* B5AlN4P2 in R3, No. 146: rMS-RPBEl volume 9.1 Å³/atom
* Hg3STe2 in Imm2, No. 44: HSE06 calculated band gap 0.00 eV